{"formula": "YAl3B2N6", "sg": "P3m1", "case": "lattice fixed to that of InAl3B2N6", "xc": "DFT-LDA", "computed E_gap [eV]": 2.4}
{"formula": "SnGe3HfSiN8", "sg": "Pm", "case": "+0.75% uniaxial strain along [100]", "xc": "PBE0@PBE", "remark": "doubtful: the step to a band edge, which was taken from another method's bands, may not hold here", "computed E_gap [eV]": 3.4}
{"formula": "3R-molybdenum disulfide", "sg": "R3m", "case": "+2.4% [11-20] uniaxial strain", "xc": "r2SCAN meta-GGA", "computed E_gap [eV]": 0.8}
{"formula": "TiSi3O8", "sg": "P3m1", "case": "-1.2% [1-100] uniaxial strain", "xc": "DFT (PBEsol)", "computed E_gap [eV]": 4.2}